{"compound": "AgCuIn2Se4", "space_group": "I-42m", "method": "r2SCAN + SOC", "remark": "The undoped crystal's own electrons and holes change the coefficient by 10 μV/K or more up to 10¹⁹ per cm³ at 300 K, up to 10²⁰ at 600 K and up to 10²⁰ at 900 K, and the second set's often at heavier doping and lower temperature too. Those values, of which some even have their sign reversed, hang on the gap, and on giving electrons and holes the same relaxation time. r2SCAN usually makes a gap too narrow. HSE06 gives these bands a gap of 0.59 eV", "intrinsic Seebeck coefficient at 300 K [μV K⁻¹]": -75, "intrinsic Seebeck coefficient at 600 K [μV K⁻¹]": -62, "intrinsic Seebeck coefficient at 900 K [μV K⁻¹]": -56}
{"compound": "Sc2S3", "space_group": "P-3m1", "system": "at 300 K", "method": "r2SCAN+rVV10", "median heat-carrier speed in the most thermally conductive direction [km s⁻¹]": 2.7, "median phonon lifetime (heat-carrying modes, κ_max direction) [ps]": 8.1}
{"compound": "BeF4KLi", "space_group": "P6_3", "method": "DFT-r2SCAN", "phonon free energy Fph(50 K) [meV/atom]": 65, "phonon free energy Fph(100 K) [meV/atom]": 62, "phonon free energy Fph(200 K) [meV/atom]": 49, "phonon free energy Fph(298 K) [meV/atom]": 28, "phonon free energy Fph(600 K) [meV/atom]": -71, "phonon free energy Fph(1000 K) [meV/atom]": -258}
{"compound": "CaNi3O14P4", "space_group": "P2_1/c", "method": "r2SCAN+U and HSE06", "low-frequency dielectric constant": 7.6}
{"compound": "Ba2Cu3P4", "space_group": "Ibam", "method": "HSE06 + SOC", "300 K intrinsic carrier concentration [cm^-3]": 1.4e+21, "600 K intrinsic carrier concentration [cm^-3]": 1.4e+21, "900 K intrinsic carrier concentration [cm^-3]": 1.5e+21}
{"compound": "Ca3Fe2O12W2", "space_group": "Pm", "method": "r2SCAN+U", "remark": "has imaginary modes", "maximum imaginary frequency in the phonon spectrum (given as negative) [cm⁻¹]": -107, "highest phonon frequency ω_max [cm⁻¹]": 895, "zone-center wavenumber νLO of the highest longitudinal mode [cm⁻¹]": 895}
{"compound": "Be3F9RbZn", "space_group": "P-6c2", "method": "DFT-r2SCAN", "remark": "signs depend on the cell's orientation", "piezoelectric modulus d22 [pC/N]": 1.5}
{"compound": "Cd5SeS4", "space_group": "R3m", "method": "r2SCAN and r2SCAN+rVV10", "n (E ⊥ c)": 2.391, "refractive index nc (E ∥ c)": 2.384}
{"compound": "NiO6SeZn2", "space_group": "C2/c", "method": "r2SCAN+U", "square root of the per-axis mean-square displacement (MSD) of Zn at 298 K [angstrom]": 0.079, "square root of the per-axis mean-square displacement (MSD) of Ni at 298 K [angstrom]": 0.068, "square root of the per-axis mean-square displacement (MSD) of Se at 298 K [angstrom]": 0.058, "square root of the per-axis mean-square displacement (MSD) of O at 298 K [angstrom]": 0.079}
{"compound": "Ba2MgBiSb", "space_group": "Cmc21", "method": "r2SCAN+rVV10 and r2SCAN", "longitudinal e_max [C/m²]": 0.54, "largest longitudinal piezoelectric modulus d [pC/N]": 28.9, "max. shear d coefficient [pC/N]": 39.6, "magnitude of the piezoelectric charge constant under hydrostatic pressure [pC/N]": 6.4, "piezoelectric voltage constant g33 maximized over crystal orientation [mV m/N]": 184, "largest squared electromechanical coupling coefficient for thickness vibration [%]": 5.6}
{"compound": "Co2FeGa", "space_group": "Fm-3m", "system": "at a temperature of 300 K", "method": "DFT-r2SCAN", "upper cut-off frequency enclosing 50% of the integrated spectral thermal conductivity κ(ω) [cm⁻¹]": 165, "upper cut-off frequency enclosing 90% of the integrated spectral thermal conductivity κ(ω) [cm⁻¹]": 242}
{"compound": "NbO4Sc", "space_group": "Pnc2", "system": "n-type carriers", "method": "HSE06 + SOC", "maximum power factor divided by relaxation time at 300 K [×10¹⁰ W/(m K² s)]": 17, "maximum power factor divided by relaxation time at 600 K [×10¹⁰ W/(m K² s)]": 32, "maximum power factor divided by relaxation time at 900 K [×10¹⁰ W/(m K² s)]": 34}
{"compound": "BaGa4Se7", "space_group": "Pc", "method": "r2SCAN and r2SCAN+rVV10", "largest component of the Pockels tensor [pm/V]": 4.78, "max. electro-optic FOM (n³r) [pm/V]": 75.6, "highest n³r normalized by the relative permittivity in the field direction [pm/V]": 5.37}
{"compound": "CuS7SiTb3", "space_group": "P6_3", "method": "DFT-r2SCAN", "specific heat at constant volume at 298 K [kJ/(kg K)]": 0.336}
{"compound": "FeLaO6SnZn", "space_group": "Pc", "method": "r2SCAN+U and HSE06", "maximum polar-mode LO frequency ωLO [cm⁻¹]": 763}
{"compound": "LaO6PdSb", "space_group": "P-31c", "system": "hole-type charge carriers", "method": "HSE06 + SOC", "remark": "The holes are so heavy that they may hop rather than move in bands, which the calculation assumes", "thermopower S with 1e+18 carriers/cm³ at 900 K [μV K⁻¹]": 870, "thermopower S with 1e+19 carriers/cm³ at 900 K [μV K⁻¹]": 672, "thermopower S with 1e+20 carriers/cm³ at 900 K [μV K⁻¹]": 474, "thermopower S with 1e+21 carriers/cm³ at 900 K [μV K⁻¹]": 274}
{"compound": "Cu2GeS2Se2Zn", "space_group": "Pmn2_1", "system": "n-type carriers", "method": "HSE06 + SOC", "thermopower S with 1e+18 carriers/cm³ at 600 K [μV K⁻¹]": -377, "thermopower S with 1e+19 carriers/cm³ at 600 K [μV K⁻¹]": -199, "thermopower S with 1e+20 carriers/cm³ at 600 K [μV K⁻¹]": -116}
{"compound": "F11PrZr2", "space_group": "Ibam", "system": "at a temperature of 300 K", "method": "DFT-r2SCAN", "phononic part of the thermal conductivity [W m⁻¹ K⁻¹]": 1.2, "lattice thermal conductivity without isotope scattering [W m⁻¹ K⁻¹]": 1.2, "phonon thermal conductivity κph in grains of size 100 nm [W m⁻¹ K⁻¹]": 1.1, "lattice component of thermal diffusivity [mm²/s]": 0.53, "ρc_v [MJ/(m³ K)]": 2.27, "heat-capacity-weighted anharmonic linewidth-to-frequency ratio in percent": 6.4}
{"compound": "CoLaO3", "space_group": "R-3c", "method": "r2SCAN+U", "phonon free energy Fph(50 K) [meV/atom]": 60, "phonon free energy Fph(100 K) [meV/atom]": 59, "phonon free energy Fph(200 K) [meV/atom]": 49, "phonon free energy Fph(298 K) [meV/atom]": 32, "phonon free energy Fph(600 K) [meV/atom]": -59, "phonon free energy Fph(1000 K) [meV/atom]": -236}
{"compound": "CuCrO2", "space_group": "R-3m", "system": "at 600 K", "method": "r2SCAN+U", "median mean free path of heat-carrying phonons [nm]": 35, "median vg (heat carriers) [km s⁻¹]": 3.9, "median lifetime of the phonons responsible for heat conduction [ps]": 8.0}
{"compound": "CaGa2Te4", "space_group": "I422", "method": "r2SCAN+rVV10 and r2SCAN", "elastic tensor component C11 [GPa]": 40.8, "elastic tensor component C12 [GPa]": 28.8, "elastic tensor component C13 [GPa]": 16.8, "elastic tensor component C33 [GPa]": 85.0, "elastic tensor component C44 [GPa]": 21.0, "elastic tensor component C66 [GPa]": 21.1}
{"compound": "As4Sn3", "space_group": "P-43m", "method": "r2SCAN + SOC", "remark": "The undoped crystal's own electrons and holes change the coefficient by 10 μV/K or more up to 10¹⁹ per cm³ at 900 K, and the second set's often at heavier doping and lower temperature too. Those values hang on the gap, and on giving electrons and holes the same relaxation time. r2SCAN usually makes a gap too narrow. HSE06 gives these bands a gap of 1.09 eV", "undoped thermopower S at 600 K with relaxation time inversely proportional to the DOS [μV K⁻¹]": -658, "undoped thermopower S at 900 K with relaxation time inversely proportional to the DOS [μV K⁻¹]": -436}
{"compound": "BeTe2Zn", "space_group": "Cm", "system": "at a temperature of 300 K", "method": "r2SCAN+rVV10", "a-axis κph within one 100 nm crystallite [W m⁻¹ K⁻¹]": 6.0, "phonon thermal conductivity in the b direction inside one 100 nm grain [W m⁻¹ K⁻¹]": 8.4, "grain-interior phonon thermal conductivity parallel to c at 100 nm grain size [W m⁻¹ K⁻¹]": 6.1}
{"compound": "S5Y2Zr", "space_group": "Pnma", "method": "DFT-r2SCAN", "highest phonon frequency ω_max [cm⁻¹]": 372, "zone-center wavenumber νLO of the highest longitudinal mode [cm⁻¹]": 368, "first moment of the normalized phonon density of states [cm⁻¹]": 210, "Debye temperature from the mean phonon frequency [K]": 402, "largest gap in the vibrational density of states (VDOS) [cm⁻¹]": 0, "vibrational zero-point energy [meV/atom]": 39.0}